Calculated properties

compound & symmetry & method & result \\
\hline
Cu2CdGeTe2S2 & Pmn21, #31 & r2SCAN & magnetic moment 0.0 Bohr magnetons per atom \\
Ag2GeTe2Se & Imm2 & r2SCAN+rVV10 & E_form -0.1 eV atom⁻¹ \\
Mo3Sb7 & Im-3m & r2SCAN & ratio of the second-largest to the largest principal plasma energy 1; solar absorptivity of a planar surface 52 %; daylight transmittance at a film thickness of 200 nm 0.00 %; Q_LSP (−ε′/ε″) at 555 nm 0.00; R(555 nm) 54 %; polarised reflectance contrast ΔR at 555 nm 0 points \\
BaSrMgTeO6 & F-43m, #216 & HSE06 & E_form -2.3 eV atom⁻¹ \\
Ag2GaBS4 & I-4, #82 & HSE06 & calculated minimum direct band gap 2.95 eV; calculated band gap with SOC 2.80 eV \\
Th-Cu-Al compound Th2Cu7Al3 & P2/m, #10 & phonons alone in r2SCAN, at 300 K & mean free path of conduction electrons at room temperature with the r2SCAN meta-GGA 6.9 nm \\
CdZnTe2 & I-42d & r2SCAN & r2SCAN electronic dielectric constant 7.74 \\
Ru-Rh compound Ru4Rh5 & I4/mmm, #139 & r2SCAN & r2SCAN Fermi-surface spread of the superconducting gap Δ_k, including any spin-orbit correction 42 %; intrinsic London penetration depth from r²SCAN, with any correction for spin-orbit coupling 38 nm; ξ_clean (r²SCAN, incl. spin-orbit coupling correction, if any) 396 nm; λ_ep⟨(ħω)²⟩ in r²SCAN, including any correction for spin–orbit coupling 235 meV²; logarithmic moment ω_log of the Eliashberg spectral function at the r2SCAN level, after any spin-orbit correction 21.8 meV \\